We ran r2SCAN+rVV10, with faces that a learned potential relaxed and DFT didn't on Ga2GeTe (P-4m2) and found that its E_f (5 nm NP, from slabs relaxed by MLIP, not DFT) is -0.054 eV/atom.

We ran r2SCAN, with faces that a learned potential relaxed and DFT didn't on Ti3Ta3N (Fd-3m, no. 227) and found that its E_f (5 nm NP, from slabs relaxed by MLIP, not DFT) is -0.071 eV/atom.

We ran r2SCAN, with faces that a learned potential relaxed and DFT didn't on AuTi5N4 (P6_3/mmc, no. 194) and found that its E_f (5 nm NP, from slabs relaxed by MLIP, not DFT) is -1.440 eV/atom.

When InGa2AlO6 (C2/c, no. 15) is calculated with r2SCAN, with faces that a learned potential relaxed and DFT didn't, the E_f (5 nm NP, from slabs relaxed by MLIP, not DFT) is -2.176 eV/atom.

When MgOsO4 (Cmmm, no. 65) is calculated with r2SCAN, with faces that a learned potential relaxed and DFT didn't, the E_f (5 nm NP, from slabs relaxed by MLIP, not DFT) is -1.630 eV/atom.

We ran r2SCAN+rVV10, with faces that a learned potential relaxed and DFT didn't on AgCd2AlSe4 (I-42m) (face: (0 0 1)) and found that its E_f (5 nm NP, from slabs relaxed by MLIP, not DFT) is -0.608 eV/atom.

When Ti6AuGa (Pm-3) is calculated with r2SCAN, with faces that a learned potential relaxed and DFT didn't, the E_f (5 nm NP, from slabs relaxed by MLIP, not DFT) is -0.078 eV/atom.

When Ba2MgO3 (C2/c, no. 15) is calculated with r2SCAN, with faces that a learned potential relaxed and DFT didn't, the E_f (5 nm NP, from slabs relaxed by MLIP, not DFT) is -2.676 eV/atom.

We ran r2SCAN+rVV10, with faces that a learned potential relaxed and DFT didn't on Ho2Ni2In (Cmmm, no. 65) and found that its E_f (5 nm NP, from slabs relaxed by MLIP, not DFT) is -0.360 eV/atom.

When BeGeP2 (I-42d) (face: (1 1 0)) is calculated with r2SCAN+rVV10, with faces that a learned potential relaxed and DFT didn't, the E_f (5 nm NP, from slabs relaxed by MLIP, not DFT) is -0.149 eV/atom.

When CaLu2O4 (Pnma, no. 62) is calculated with r2SCAN, with faces that a learned potential relaxed and DFT didn't, the E_f (5 nm NP, from slabs relaxed by MLIP, not DFT) is -3.492 eV/atom.

When Sc3Al2B2 (Cmmm, no. 65) is calculated with r2SCAN, with faces that a learned potential relaxed and DFT didn't, the E_f (5 nm NP, from slabs relaxed by MLIP, not DFT) is -0.402 eV/atom.